Ni12CuGe3(113) surface in P4/mmm
functional: DFT (r2SCAN)
surface energy: 1.9 J m⁻²